tetragonal Cs2MgPbP2 (P-4m2), keeping the Cs2MgCdP2 lattice by r²SCAN → density of states within about 0.2 eV of the Fermi level 0.166 states/eV per atom
Ti5Zr (Amm2), on the lattice of Ti5Nb by GGA-PBEsol → density of states within about 0.2 eV of the Fermi level 1.383 states/eV per atom
rhodium metal, ε_biax = -2% in the (110) plane by TPSS → density of states within about 0.2 eV of the Fermi level 1.268 states/eV per atom, mean Fermi velocity 6.186 10⁵ m/s, energy relative to the unstrained cell 21.82 meV/atom, mean in-plane stress, positive in tension -12.93 GPa
Hf3Nb3Pt2 (Pmm2) by r2SCAN+SOC → density of states within about 0.2 eV of the Fermi level 0.583 states/eV per atom
monoclinic Ta5Ag (C2/m) by r²SCAN → density of states within about 0.2 eV of the Fermi level 0.786 states/eV per atom
tetragonal InGa2 (I4/mmm) by HSE (remark: doubtful: it relaxed to a cell whose proportions differ from the given one's by over 8%) → density of states within about 0.2 eV of the Fermi level 0.388 states/eV per atom, mean Fermi velocity 14.12 10⁵ m/s, elastic constant C11 33.62 GPa, elastic constant C12 58.66 GPa, elastic constant C13 49.64 GPa, elastic constant C33 51.63 GPa
trigonal In3As2Sb (P-3m1), ε_[0001] = -1.2%, uniaxial by HSE → density of states within about 0.2 eV of the Fermi level 0.356 states/eV per atom
monoclinic RuCo2Ni2 (C2/m) by GGA-PBEsol → density of states within about 0.2 eV of the Fermi level 1.445 states/eV per atom, spin polarisation near the Fermi level -18.83 %, largest spin moment on one atom 1.470 μB
hexagonal In3AuAl3Ge2 (P-62m), under biaxial strain of +2.4% in the (10-10) plane, other dimensions fixed by r²SCAN → density of states within about 0.2 eV of the Fermi level 0.365 states/eV per atom, mean in-plane stress, positive in tension 3.325 GPa
WMo2ReS8, ultrathin sheet, uniaxial ε = +1% along the shortest lattice translation by DFT-LDA → density of states within about 0.2 eV of the Fermi level 0.349 states/eV per atom
Ti2AlC MAX phase, ε_[1-100] = -2%, uniaxial by HSE → density of states within about 0.2 eV of the Fermi level 0.241 states/eV per atom, energy relative to the unstrained cell 5.907 meV/atom, uniaxial stress, positive in tension -6.835 GPa
monoclinic WHf2Se3Te3 (Cm), at a pressure of 4 GPa by r2SCAN+rVV10 → density of states within about 0.2 eV of the Fermi level 0.422 states/eV per atom, shear modulus (Hill average) 34.26 GPa, Young's modulus (Hill average) 86.44 GPa, Poisson's ratio (Hill average) 0.262